Calculated properties

| compound | symmetry | system | functional | result |
|---|---|---|---|---|
| Ag₉GaZn₂ | P4/mmm | substitutional Cd impurity at the Zn site (CdZn), 1 in every 4 substituted | r²SCAN | N(E) within ~0.4 eV of EF 0.281 states/eV per atom |
| SeTe₃W₂ | - | neutral Te antisite on the Se site (TeSe) in a sheet, periodic cell with 36 atoms | N12 | N(E) within ~0.4 eV of EF 0.230 states/eV per atom |
| Ag₅Ga₄Zn₂ | P-1 | neutral vacancy on the Ag sublattice (VAg) (site 2 of 3), periodic cell with 33 atoms | HISS | N(E) within ~0.4 eV of EF 0.223 states/eV per atom |
| AuSe₅Y₆ | C2/m | substitutional P impurity at the Se site (PSe) (site 3 of 3), 20% P-doped | LDA | N(E) within ~0.4 eV of EF 0.434 states/eV per atom |
| Ca₂Pd₉Sb₄ | P-3m1 | - | r²SCAN | N(E) within ~0.4 eV of EF 0.451 states/eV per atom |
| RuSnTiV | F-43m | - | PBEsol | N(E) within ~0.4 eV of EF 0.457 states/eV per atom; degree of spin polarisation around EF -33.39 %; maximum spin magnetic moment on a single atom 2.266 μB |
| Ag₂O₄P | I4/mmm | - | r²SCAN | N(E) within ~0.4 eV of EF 0.391 states/eV per atom |
| manganese (Mn) | Cmcm | - | HSE12s | N(E) within ~0.4 eV of EF 0.691 states/eV per atom |